First-principles data

SmAlH6 (R-3m) was studied in PET-OMat-S (machine-learned potential), where its formation energy from the elements equals -0.3 eV per atom.
Within DFT-PBEsol, KCuS (Cmcm) is found to have a hole eff. mass (directional harmonic avg.) of 0.237 m_e.
Within r²SCAN+SOC, ordered W0.5Mo0.5 (Fd-3m) is found to have a cell volume per atom of 16 Å3/atom.
Zr4NiGaN2 (P-6m2) was studied in DFT-r2SCAN, where its cell volume per atom equals 15 Å3/atom.
PdNi7 (P-6m2) was studied in EAM (force field), where its Voigt–Reuss–Hill shear modulus equals 65.72 GPa, its aggregate Young's modulus Y (VRH) equals 173.3 GPa, its elastic stiffness c11 equals 280.6 GPa, its elastic stiffness c12 equals 136.8 GPa, its elastic stiffness c13 equals 86.35 GPa and its elastic stiffness c33 equals 258.5 GPa.
Ir4CoAl5 (P4/mmm) (+2.4% biaxial strain in (001), no Poisson relaxation) was studied in DFT-PBEsol (remark: doubtful: two programs disagree under PBEsol), where its ΔE vs. the undeformed cell equals 23.49 meV/atom.
InGaAlSb3 (P3m1) was studied in DFT-r2SCAN, where its calculated minimum vertical band gap equals 0.162 eV.
SrNiIn (Pnma) was studied in DFT-r2SCAN, where its cell volume per atom equals 23 Å3/atom.
Within r²SCAN+D3(BJ), ordered Hf0.5Zr0.5I2Cl (C2) (-2% (001) biaxial strain) is found to have an optical reflectance for 589 nm light of 11.32 %, a refractive index at a wavelength of 589 nm of 2.011, an extinction coefficient at 589 nm of 0.065, a refractive index at a wavelength of 193 nm of 2.136 and an extinction coefficient at 193 nm of 0.952.
VSn3S7Se (P3m1) (-1% (0001) biaxial strain) was studied in HSE06+D3(BJ), where its net magnetization equals 0.1 μ_B/atom.
Within SevenNet-0 (machine-learned potential), CePt2Al2 (P4/nmm) is found to have a lowest zone-centre optic mode frequency (negative when imaginary) of 25.66 cm^-1.
CrGa (Pm-3m) was studied in DFT (LDA), where its density of states N(E) averaged over approximately EF ± 0.4 eV equals 1.095 states/eV per atom and its largest atomic spin magnetic moment equals 2.404 μB.